Calculated properties

fergusonite lutetium tantalate [C2/c], Te atom occupying a Lu lattice site, on 1 of 4 sublattice sites by HSE06 hybrid DFT => substitution energy 10.5 eV
AgBC4N4 [P-43m], Cu substituting for Ag, 1 in 4 by SevenNet-0 (machine-learned potential) => substitution energy -0.8 eV
GaPt5As [P4/mmm], Sn atom occupying an As lattice site, on 1 of 4 sublattice sites by BEEF-vdW (remark: doubtful: it includes the strain energy of another functional's geometry) => substitution energy 0.0 eV
infinite-layer CuCaO2, N atom occupying an O lattice site, on 1 of 16 sublattice sites by optPBE-vdW (remark: doubtful: it includes the strain energy of another functional's geometry) => substitution energy 4.6 eV
Mg17Ba2 [R-3m], Sr atom occupying a Ba lattice site, on 1 of 4 sublattice sites by DFT (PBEsol) => substitution energy 0.2 eV
MgZn2Al2 [I4/mmm], Ag substituting for Zn, 1 in 10 by DFT-LDA (remark: doubtful: it includes the strain energy of another functional's geometry) => substitution energy -0.2 eV
211 MAX phase AlTa2C, Cd atom occupying an Al lattice site, on 1 of 8 sublattice sites by DFT-LDA (remark: doubtful: it includes the strain energy of another functional's geometry) => substitution energy 0.9 eV
UOS [P4/nmm], Br substituting for S, 1 in 8 by optPBE-vdW (remark: doubtful: it includes the strain energy of another functional's geometry) => substitution energy 0.5 eV